First-principles data

Formula; Symmetry; Functional; Largest principal Born charge of Mo [e]
CuMoO4; Cm; derived from Berry phases for the Born charges (r2SCAN); 7.60
MoRhSr₂O₆; I4/m; derived from Berry phases for the Born charges (r2SCAN+U); 9.90